First-principles data

With DFT-r2SCAN, we obtain for N_O in low-density a-InGaZnO4 (4.75 g/cm³) (nearest neighbors of the original O atom: Ga (1.88 Å), Zn (2.01 Å), In (2.26 Å), In (2.45 Å)) (remark: a learned potential made the glass; not checked against measurements, and a related check on crystals missed; one site in one model) a transition level above valence band (+1/-1) of 0.80 eV.

Calculations on Fe on Si's site in 4H-SiC (P63mc) (in its lowest form at each charge) with DD-r2SCAN (remark: not checked against measurements) yield a transition level above valence band (0/-1) of 1.11 eV, a pressure coefficient of the transition level's height above the valence band (0/-1) of 9 meV/GPa and a pressure coefficient of the transition level's depth below the conduction band (0/-1) of -6 meV/GPa.

Calculations on the Pb_Zn defect in wurtzite ZnO (No. 186) with G0W0 from r2SCAN + r2SCAN relaxation energies (remark: spin-orbit coupling matters here, and is left out; the host's gap may be too narrow; not converged with the cell's size; not checked against measurements) yield a transition level above valence band (+2/+1) of 1.17 eV and a transition level above valence band (+1/0) of 1.72 eV.

With G0W0 from r2SCAN + r2SCAN relaxation energies, we obtain for the P_O defect in rhombohedral YOF (remark: an unsure finite-size correction; the host's gap may be too narrow; not converged with the cell's size; not checked against measurements) a transition level above valence band (+5/+3) of 3.18 eV and a transition level above valence band (+3/+1) of 3.45 eV.

With DD-r2SCAN, we obtain for the V_Al defect in theta-Al2O3 (lowest-energy configuration for each charge state) (remark: a doubtful state; not checked against measurements) a transition level above valence band (-2/-3) of 3.79 eV, a pressure coefficient of the transition level's height above the valence band (-2/-3) of 5 meV/GPa and a pressure coefficient of the transition level's depth below the conduction band (-2/-3) of 41 meV/GPa.

Calculations on O on P's site in In4AsP3 (P-43m) (an ordered alloy) with r2SCAN+rVV10 with HSE06 band edges (remark: a charge may not be stable; this method missed its lab check) yield a transition level above valence band (+1/0) of 0.94 eV, a transition level below conduction band (+1/0) of 0.21 eV, a transition level above valence band (0/-1) of 1.07 eV and a transition level below conduction band (0/-1) of 0.08 eV.

Calculations on interstitial H in zinc-blende AlAs (F-43m) with DFT-HSE06 yield a transition level above valence band (+1/-1) of 1.03 eV and a transition level below conduction band (+1/-1) of 1.06 eV.

Calculations on the H_Sb defect in zinc blende GaSb (No. 216) with DFT-HSE06 (remark: an unsure finite-size correction; spin-orbit coupling matters here, and is left out) yield a transition level above valence band (0/-2) of 0.38 eV and a transition level below conduction band (0/-2) of 0.50 eV.

Calculations on the Pd_Ge defect in zinc blende GeSi (No. 216) with G0W0 from r2SCAN + r2SCAN relaxation energies (remark: less sure for a partly filled d or f shell; a charge may not be stable; not converged with the cell's size; not checked against measurements) yield a transition level above valence band (-1/-2) of 1.15 eV.

Calculations on the Al_Sr defect in cubic SrTiO3 with DD-RSH-CAM (remark: this method missed its lab check) yield a transition level above valence band (+1/0) of 3.91 eV and a transition level below conduction band (+1/0) of 0.36 eV.

With DFT-r2SCAN, we obtain for a nearest-neighbor V_P–H_i pair in cubic GaP (lowest-energy configuration for each charge state) (remark: not checked against measurements) a transition level above valence band (+2/0) of 0.54 eV, a pressure coefficient of the transition level's height above the valence band (+2/0) of -69 meV/GPa and a pressure coefficient of the transition level's depth below the conduction band (+2/0) of 50 meV/GPa.

With DFT-HSE06, we obtain for interstitial F in wurtzite InN (P63mc) (remark: an unsure finite-size correction; a lower state may be missing; may be too deep; a charge may not be stable; this method missed its lab check) a transition level above valence band (0/-1) of 0.11 eV and a transition level below conduction band (0/-1) of 0.57 eV.

With r2SCAN with HSE06 band edges, we obtain for the Ru_i defect in zircon-type HfSiO4 (remark: a lower state may be missing; less sure for a partly filled d or f shell; an unsure finite-size correction; the host's gap may be too narrow) a transition level above valence band (+4/+3) of 0.60 eV, a transition level below conduction band (+4/+3) of 6.64 eV, a transition level above valence band (+3/+2) of 1.74 eV and a transition level below conduction band (+3/+2) of 5.51 eV.

With dielectric-dependent range-separated hybrid r2SCAN, we obtain for substrate-free 1L 1T-SnS2 containing an intralayer C interstitial (remark: such values missed their lab check) a transition level above valence band (+2/+1) of 1.87 eV, a transition level below conduction band (+2/+1) of 1.71 eV and a transition level relative to the vacuum level (+2/+1) of -6.15 eV.

Calculations on an Mo atom at an interstitial site inside a suspended 2H-WSe2 monolayer with r2SCAN+rVV10+SOC (remark: the same atoms are lower as another defect; such values missed their lab check) yield a transition level above valence band (+1/0) of 0.15 eV, a transition level below conduction band (+1/0) of 1.26 eV, a transition level relative to the vacuum level (+1/0) of -4.94 eV, a transition level above valence band (0/-1) of 1.39 eV, a transition level below conduction band (0/-1) of 0.02 eV and a transition level relative to the vacuum level (0/-1) of -3.70 eV.

With DD-r2SCAN, we obtain for the P_In defect in zinc blende InP (lowest-energy configuration for each charge state) a transition level above valence band (+1/0) of 1.08 eV, a pressure coefficient of the transition level's height above the valence band (+1/0) of -11 meV/GPa and a pressure coefficient of the transition level's depth below the conduction band (+1/0) of 99 meV/GPa.

With r2SCAN+rVV10, we obtain for interstitial Cr inside the layer in free-standing monolayer 2H-WS2 (remark: the same atoms are lower as another defect; such values missed their lab check) a transition level above valence band (+1/0) of 0.17 eV, a transition level below conduction band (+1/0) of 1.80 eV, a transition level relative to the vacuum level (+1/0) of -5.78 eV, a transition level above valence band (0/-1) of 1.74 eV, a transition level below conduction band (0/-1) of 0.23 eV and a transition level relative to the vacuum level (0/-1) of -4.21 eV.

Calculations on N on C's site in C (Fd-3m) (in its lowest form at each charge) with DFT-r2SCAN yield a transition level above valence band (0/-1) of 4.05 eV, a pressure coefficient of the transition level's height above the valence band (0/-1) of 5 meV/GPa and a pressure coefficient of the transition level's depth below the conduction band (0/-1) of 0 meV/GPa.

Calculations on the Ti_Sc defect in cubic Sc2O3 (No. 206) (at the 8a Wyckoff position with 6 O nearest neighbours, average distance 2.12 Å) with DFT-HSE06 (remark: less sure for a partly filled d or f shell; the host's gap may be too narrow; this method missed its lab check) yield a transition level above valence band (+1/0) of 3.71 eV, a transition level below conduction band (+1/0) of 2.00 eV, a transition level above valence band (0/-1) of 5.38 eV and a transition level below conduction band (0/-1) of 0.33 eV.

Calculations on an interstitial Zn in p-OSG (SiCOH), CH3/Si = 2/3 (mean over the most stable site of each cell) with HSE06 on r2SCAN geometries (remark: not checked against measurements; the glass is a bond-switching model) yield a transition level above valence band (+2/0) of 2.59 eV.

With DFT-HSE06, we obtain for N on Sb's site in free-standing monolayer antimonene (buckled honeycomb) (remark: depends on the cell's size; such values missed their lab check) a transition level above valence band (0/-1) of 1.84 eV, a transition level below conduction band (0/-1) of -0.03 eV and a transition level relative to the vacuum level (0/-1) of -3.41 eV.

With DFT-HSE06, we obtain for Ru on Be's site in wurtzite BeO (P63mc) (remark: less sure for a partly filled d or f shell; the host's gap may be too narrow) a transition level above valence band (+2/+1) of 2.38 eV, a transition level below conduction band (+2/+1) of 7.18 eV, a transition level above valence band (+1/0) of 3.77 eV, a transition level below conduction band (+1/0) of 5.79 eV, a transition level above valence band (0/-1) of 5.58 eV and a transition level below conduction band (0/-1) of 3.99 eV.

Calculations on interstitial oxygen in amorphous indium zinc oxide (In:Zn = 1:3) (at a site where it rests at charge 0 as a peroxide ion, with O bonded to Zn at 2.00 Å, Zn at 2.08 Å, Zn at 2.22 Å, and O bonded to Zn at 2.04 Å, In at 2.13 Å, Zn at 2.13 Å) with DFT-HSE06 (remark: a learned potential made the glass; not checked against measurements, and a related check on crystals missed; one site in one model) yield a transition level above valence band (0/-2) of 1.37 eV.

Calculations on the N_Al defect in wurtzite AlN (No. 186) (lowest-energy configuration for each charge state) with DFT-HSE06 (remark: not checked against measurements) yield a transition level above valence band (+1/0) of 2.22 eV, a pressure coefficient of the transition level's height above the valence band (+1/0) of -1 meV/GPa and a pressure coefficient of the transition level's depth below the conduction band (+1/0) of 45 meV/GPa.

With DFT-HSE06, we obtain for the As_O defect in ferroelectric orthorhombic HfO2 (substitutional site 4a, first coordination shell 3 × Hf and 1 × O, average site-to-neighbour distance 2.21 Å) (remark: an unsure finite-size correction; the host's gap may be too narrow; not checked against measurements) a transition level above valence band (+5/+3) of 2.28 eV and a transition level below conduction band (+5/+3) of 3.79 eV.

Calculations on As on O's site in ceria (CeO2) (Fm-3m) with DFT-HSE06 (remark: r2SCAN misplaces the host's 4f levels; the host's gap may be too narrow; not checked against measurements) yield a transition level above valence band (+5/+3) of 2.81 eV and a transition level below conduction band (+5/+3) of 0.82 eV.

With r2SCAN+rVV10 with HSE06 band edges, we obtain for Mo on As's site in monoclinic As2Se3 (P21/c) (on the 4e site with 3 Se neighbours at a mean 2.43 Å) (remark: a lower state may be missing; less sure for a partly filled d or f shell; a charge may not be stable) a transition level above valence band (+2/+1) of 0.18 eV, a transition level below conduction band (+2/+1) of 1.81 eV, a transition level above valence band (-1/-2) of 1.95 eV and a transition level below conduction band (-1/-2) of 0.04 eV.

Calculations on the C_i defect in 2H-MoTe2 (No. 194) with r2SCAN+rVV10 with HSE06 band edges (remark: a lower state may be missing; a charge may not be stable) yield a transition level above valence band (+2/+1) of 0.34 eV, a transition level below conduction band (+2/+1) of 0.85 eV, a transition level above valence band (+1/0) of 0.35 eV and a transition level below conduction band (+1/0) of 0.83 eV.

Calculations on Os on Mo's site in free-standing monolayer 2H-MoSe2 with dielectric-dependent range-separated hybrid r2SCAN (remark: such values missed their lab check) yield a transition level above valence band (0/-1) of 2.13 eV, a transition level below conduction band (0/-1) of 0.30 eV and a transition level relative to the vacuum level (0/-1) of -3.85 eV.

With DD-RSH-CAM, we obtain for Co on Mg's site in MgO (Fm-3m) (remark: less sure for a partly filled d or f shell; a charge may not be stable; the carriers may be the host's own; the host's gap may be too wide; this method missed its lab check) a transition level above valence band (+3/+1) of 0.22 eV and a transition level below conduction band (+3/+1) of 8.31 eV.

Calculations on V_Ga in free-standing monolayer GaTe with DFT-HSE06 (remark: such values missed their lab check) yield a transition level above valence band (+1/0) of 0.12 eV, a transition level below conduction band (+1/0) of 2.05 eV, a transition level relative to the vacuum level (+1/0) of -5.61 eV, a transition level above valence band (0/-1) of 0.73 eV, a transition level below conduction band (0/-1) of 1.44 eV and a transition level relative to the vacuum level (0/-1) of -5.00 eV.

With DFT-HSE06, we obtain for interstitial Mn in diamond cubic Si (Fd-3m) (in its lowest form at each charge) a transition level above valence band (+2/+1) of 0.39 eV, a pressure coefficient of the transition level's height above the valence band (+2/+1) of -23 meV/GPa and a pressure coefficient of the transition level's depth below the conduction band (+2/+1) of 5 meV/GPa. Experimentally, Si (Fd-3m) has a defect level above the valence band of 0.27 eV (for Mn, double donor, interstitial).